Computed values

When Ba5Fe4S11 in Pmn21 is calculated with r²SCAN+rVV10 and HSE06 (remark: signs depend on the cell's orientation), the piezoelectric stress coefficient (e15) is 0.13 C/m², the piezoelectric stress coefficient (e24) is 0.07 C/m², the piezoelectric stress coefficient (e31) is 0.08 C/m², the piezoelectric stress coefficient (e32) is -0.03 C/m² and the piezoelectric stress coefficient (e33) is 0.04 C/m².

When electron transport in TlF3 in Pnma is calculated with HSE06 + spin-orbit coupling, the Seebeck coefficient at 300 K (doping 1e+18 per cm³) is -352 μV/K, the Seebeck coefficient at 300 K (doping 1e+19 per cm³) is -167 μV/K and the Seebeck coefficient at 300 K (doping 1e+20 per cm³) is -47 μV/K.

When electron transport in Sr2La2O5 in Cmce is calculated with r²SCAN + spin-orbit coupling, the highest power factor over relaxation time (300 K) is 6.7 ×10¹⁰ W/(m K² s), the highest power factor over relaxation time (600 K) is 16 ×10¹⁰ W/(m K² s) and the highest power factor over relaxation time (900 K) is 22 ×10¹⁰ W/(m K² s).

When LiGe2N3 in Cmc21 is calculated with DFT-r2SCAN, the volume is 11.1 Å³/atom.